Simulation summary

Mn2GaGe in I4mm, No. 107 by PET-OMat-S (machine-learned potential) → formation energy -0.13 eV per atom